crystal & space group & case & theory & remark & result \\
\hline
neutral P atom interacting with a neutral W atom in vacuum & - & lowest electronic state found, relative to the separate atoms & scalar-relativistic Hartree-Fock & not checked against measurements; lacks spin-orbit coupling, which matters here & interaction energy at a separation of 0.9 Å 199.7 eV; interaction energy at a separation of 1 Å 127.4 eV; interaction energy at a separation of 1.1 Å 82.57 eV; interaction energy at a separation of 1.2 Å 53.70 eV; interaction energy at a separation of 1.3 Å 35.18 eV; interaction energy at a separation of 1.4 Å 22.89 eV \\
C-type yttrium sesquioxide & - & oxygen divacancy ($\mathrm{V_{O}}$–$\mathrm{V_{O}}$), charge -1, spin 1/2, about C2 symmetry, nucleus: O with 4 Y at 2.24 to 2.29 Å, 4.29 Å from the atom with the most spin, mean of 2 alike & DD-PBE0 on HSE06 geometries & - & a$_{iso}$(¹⁷O) -8.99 MHz; axial component of the ¹⁷O hyperfine tensor, (A∥ − A$_{iso}$)/2 -1.65 MHz; ¹⁷O C$_{Q}$ -0.82 MHz; spin density integrated over the atom's Voronoi cell 0.034 electrons \\
InGaZnO$_{4}$ (amorphous, quench rate = 3 K/ps) & - & Zn atom (bonded to 4 O; 3.40 Å from the defect) at an O vacancy holding one H (charge -1; as H on metal; the missing O was bonded to 2 In, 1 Ga and 1 Zn; nearest metals In at 1.3 Å, In at 2.1 Å, Ga at 2.3 Å, Zn at 2.7 Å and Ga at 3.4 Å) & r2SCAN & not checked against measurements; a learned potential made the glass; metals trap two of the electrons, and in HSE06 such forms are almost never as stable as charge +1; without the cell's charged background, about 0.2 eV higher per unit of positive charge; with the core hole its sign may differ & Zn 1s binding energy shift without final-state effects, relative to the Zn average in the defect-free film 0.55 eV; Zn 1s binding energy shift without final-state effects, relative to the same atom in the absence of the defect 0.29 eV \\
gaseous SnCl3(OiPr)⁻ & - & doublet, anion of: trichloro(isopropoxo)tin & ωB97X-D3(BJ) & - & zero-point vibrational energy (ZPVE) 2.747 eV \\
aqueous equilibrium [Cr(H2O)6]³⁺ + C6H5O7³⁻ ⇌ [Cr(C6H5O7)(H2O)3] + 3 H2O & - & ligand, in any protonation state: citrate & ωB97M-V/C-PCM//B3LYP-D4 with no outer waters & the same calculation in ωB97M-V/SMD missed its lab check & log K for binding at 25 °C 60.5 \\
clean (110) surface of tungsten & - & reaction SiH2(NEt2)2 → SiH2(NEt2)* + NEt2* (SiH2(NEt2)2 = bis(diethylamino)silane) at a full inhibitor layer of (dimethylamino)trimethylsilane (bound by SiMe3(NMe2) → SiC5H14N* + ½ H2; 2.0 per nm²), 1.48 nm² cell & r2SCAN+rVV10 & other bonds change too; the inhibitors move aside, over an unknown barrier & transition-state Si–N distance (reacting atoms) 2.62 angstrom; transition-state Si–W distance (reacting atoms) 2.48 angstrom; transition-state N–W distance (reacting atoms) 2.08 angstrom \\
monoclinic zirconium(IV) oxide & - & Co at the Zr position ($\mathrm{Co_{Zr}}$), net spin 4 μB at charge -1 and 3 μB at charge -2 & HSE06 & the host also self-traps holes; such barriers missed their lab check, and real ones can be far lower & hole capture barrier from Marcus theory (initial charge state -2) 0.30 eV \\
decomposition of surface-bound MoH(CO)₂ to surface-bound Mo(CO)₂ and hydrogen adatom on Mo(110) & - & - & rev-vdW-DF2 & this method puts whole depositions too far uphill & reaction energy for separately adsorbed reactants and products 0.03 eV \\
gas-phase reaction TaF5 → TaF4 + F & - & - & optB88-vdW//PBE0-D3(BJ) & - & molar reaction enthalpy at 298 K 598.2 kJ/mol \\
pristine (0001) facet of Co & - & ordered monolayer of the phosphonic acid C8H19O3P (R-PO(OH)2 → RPO3* + H2, R = octyl), 4.76 molecules per nm², 1 per cell & r2SCAN+rVV10 on rev-vdW-DF2 geometries & not checked against measurements & monolayer formation energy per molecule from the uncoated substrate and the vapor (negative values favorable) -2.54 eV; substrate work function before coating 5.12 eV \\
electron-attachment-induced cleavage of vapor-phase OsF$_{5}$ into neutral OsF$_{4}$ and the atomic fluorine anion & - & - & PBE0-D3(BJ)//ωB97X-D3(BJ) & not checked against measurements; a ground state's spin is unsure & thermodynamic threshold energy at 0 K -0.11 eV \\
Sb on free-standing divacancy graphene & - & - & rev-vdW-DF2 on r2SCAN+rVV10 geometries & the same calculation in r2SCAN+rVV10 missed its lab check & binding strength at the deepest site, measured from the isolated atom (positive if bound) 3.83 eV; E$_{TS}$ (through-sheet penetration, free atom = 0) -2.76 eV; energy of the lowest-energy site referenced to the adatom on the pristine sheet -3.65 eV; transition-state energy of through-layer migration, adatom on the pristine layer as reference -2.58 eV \\
carbon & Fd$\bar{3}$m & C self-interstitial ($\mathrm{C_{i}}$), charge -1, spin 1/2, about C2v symmetry, nucleus: C with 4 C at 1.49 to 1.56 Å, 2.21 Å from the atom with the most spin, mean of 4 alike & PBEsol on HSE06 geometries & - & ¹³C Fermi contact term a 32.0 MHz; axial component b of the carbon-13 hyperfine tensor (A∥ = a + 2b) 2.78 MHz; spin density integrated over the atom's Voronoi cell 0.026 electrons \\
TaCl$_{2}$ + H channel of gas-phase TaHCl$_{2}$ dissociation & - & - & r2SCAN-D4//ωB97X-D3(BJ) & not checked against measurements; a ground state's spin is unsure & dissociation energy at 0 K 3.04 eV \\
zinc-blende Si$_{0.5}$Ge$_{0.5}$ & - & Si self-interstitial ($\mathrm{Si_{i}}$), an ordered alloy, net spin 1 μB at charge +1 and 0 μB at charge 0 & HSE06 & one charge is never the lowest (negative U); one vibration describes it poorly; such values missed their lab check & Huang–Rhys factor S for relaxation in charge state +1 from the geometry of charge state 0 27; effective mode energy in charge state +1, one-dimensional +1/0 configuration coordinate 10 meV; Huang–Rhys factor S for relaxation in charge state 0 from the geometry of charge state +1 27; effective mode energy in charge state 0, one-dimensional +1/0 configuration coordinate 16 meV; full width at half maximum of the emission band at 0 K for electron capture at charge +1 0.14 eV \\
one Cu atom on free-standing monolayer 1H-MoS2 with Re in place of one Mo & - & - & RPBE on r2SCAN+rVV10 geometries & the same calculation in r2SCAN+rVV10 missed its lab check & binding strength at the deepest site, measured from the isolated atom (positive if bound) 0.84 eV; E$_{TS}$ (through-sheet penetration, free atom = 0) 2.82 eV; energy of the lowest-energy site referenced to the adatom on the pristine sheet -0.07 eV; transition-state energy of through-layer migration, adatom on the pristine layer as reference 3.59 eV \\